rock-salt AlSb (Fm-3m) | DFT (LDA) (remark: doubtful) | energy relative to the I-4m2 structure -51.01 meV/atom
PbSi (Fm-3m) | DFT (PBEsol) (remark: doubtful: it includes the strain energy of another functional's geometry) | energy relative to the I-4m2 structure -11.78 meV/atom
wurtzite SiGe (P63mc) | SCAN | energy relative to the I-4m2 structure -371.8 meV/atom
ordered Sn$_{0.5}$Ge$_{0.5}$ (P6$_{3}$mc, #186) | PBE+D3(BJ) (remark: doubtful: it includes the strain energy of another functional's geometry) | energy relative to the I-4m2 structure -47.50 meV/atom
GeSb$_{2}$Se$_{4}$ (R3m, #160) | PET-OMAD-S (machine-learned potential) (remark: doubtful: it includes the strain energy of another functional's geometry) | energy relative to the I-4m2 structure -76.34 meV/atom
ordered Si$_{0.5}$Sn$_{0.5}$ (P6$_{3}$/mmc, #194) | PET-OMat-S (machine-learned potential) | energy relative to the I-4m2 structure 7.57 meV/atom